formula; symmetry; functional; result
MnRuSi2Y2; P-4m2; r²SCAN; "⟨V_Bader⟩(Y) 17.2 Å^3; ⟨V_Bader⟩(Mn) 12.4 Å^3; ⟨V_Bader⟩(Ru) 19.6 Å^3; ⟨V_Bader⟩(Si) 23.6 Å^3"
CrFe12Ge3; Pm-3m; r²SCAN; "saturation magnetisation μ_0M_s 1.63 T; Fermi-level spin polarization -44 %"